Calculated properties

Within DFT-PBEsol, a (10-10)-oriented FePd surface in P6_3/mmc (4.6 Å thin film) is found to have a work function of 4.90 eV.
a (010)-oriented HfPtSi2 surface in Pmc2_1 (20.4 Å thin film) was studied in DFT (r2SCAN), where its work function equals 3.53 eV.
Within PBE+D3(BJ), a sheet of MoSeTe in P21/m (5 layers) is found to have a work function of 4.65 eV.
A 2D sheet of TiS2 in P-3m1 (N = 3 layers) was studied in DFT (LDA), where its work function equals 6.09 eV.
The (110) surface of WMoGe4 in Cmme (8.1 Å film) was studied in DFT-PBE, where its work function equals 4.62 eV.
Within DFT-PBEsol, a (010)-oriented NiCu5 surface in C2/m (11.3 Å thin film) is found to have a work function of 4.61 eV.
Within DFT-PBEsol, a (11-20)-oriented CoCu surface in P-6m2 (3.7 Å thin film) is found to have a work function of 4.26 eV.
Within DFT-PBE, a (001) film of CrO2 (about 7 Å thick, with S for the outermost O) is found to have a work function of 5.40 eV.
a (11-20)-oriented TaWMo surface in P3m1 (6.8 Å thin film) was studied in DFT-PBE, where its work function equals 4.69 eV.
Within DFT (LDA), a (11-20)-oriented L11 CuNi surface in R-3m (5.0 Å thin film) is found to have a work function of 4.86 eV.
A (100) film of VO2 (about 11 Å thick) was studied in HSE06+D3(BJ)-ATM (remark: doubtful: this k-mesh is coarse for a metal), where its work function equals 6.11 eV.
The (100) surface of CaBe2Ge2 in P4/nmm (4.0 Å film) was studied in PW91, where its work function equals 3.83 eV.